{"compound": "HfO2", "space_group": "Pca21", "system": "Al on Hf's site next to Ti on Hf's site, charge 0, spin 1/2, about C1 symmetry, nucleus: Hf with 7 O at 2.06 to 2.32 Å, 3.54 Å from the atom with the most spin", "method": "r²SCAN on HSE06 geometries", "remark": "a lower, rearranged state exists; the electron may be partly the host's own; the isotropic part lacks core polarization", "isotropic ¹⁷⁷Hf hyperfine coupling a [MHz]": -5.21, "axial ¹⁷⁷Hf hyperfine coupling b (A∥ = a + 2b) [MHz]": 0.29}